LAK with a full core hole on r2SCAN geometries run on amorphous Ga2O3, O atom (neighbours Ga at 1.85 Å (which has 4 O), Ga at 1.89 Å (4 O), Ga at 2.05 Å (5 O); 3.57 Å from the defect) at an O vacancy (charge 0; the missing O was bonded to 2 Ga; nearest metals Ga at 1.3 Å, Ga at 1.6 Å, Ga at 3.0 Å, Ga at 3.5 Å and Ga at 3.7 Å) (remark: such values missed their lab check; a learned potential made the glass; includes a lasting rearrangement of the glass) finished: E_onset(with defect) − E_onset(without defect) for the same atom's O K-edge absorption = -0.41 eV, O K-edge XAS spectral centroid relative to that of the same atom in the absence of the defect = 0.28 eV